MgLaPd$_{2}$ (space group P4/mmm); r2SCAN meta-GGA; out-of-plane (c-axis) ρλ product 10.99 10⁻¹⁶ Ω m²
Zr$_{2}$CuSb$_{3}$ (space group P-4m2); DFT (PBEsol); out-of-plane (c-axis) ρλ product 37.63 10⁻¹⁶ Ω m²
Pd2InSn (space group P4/mmm); N12; out-of-plane (c-axis) ρλ product 12.70 10⁻¹⁶ Ω m²
Sr2RhZn (space group R3m); r2SCAN meta-GGA; out-of-plane (c-axis) ρλ product 19.77 10⁻¹⁶ Ω m²
In2Pd3Zn (space group P4/mmm), on the lattice of Mg2Pd3Zn; r2SCAN meta-GGA; out-of-plane (c-axis) ρλ product 11.19 10⁻¹⁶ Ω m²
YHfCu$_{4}$ (space group P4/mmm); r2SCAN meta-GGA; out-of-plane (c-axis) ρλ product 62.71 10⁻¹⁶ Ω m²
Zn$_{2}$Ga$_{2}$Sn (space group P-3m1), on the lattice of Au2Ga2Sn; DFT (PBEsol); out-of-plane (c-axis) ρλ product 6.630 10⁻¹⁶ Ω m²
SrZn2 (space group P4/nmm); DFT (PBEsol) (remark: doubtful: two programs disagree under PBEsol); out-of-plane (c-axis) ρλ product 50.61 10⁻¹⁶ Ω m²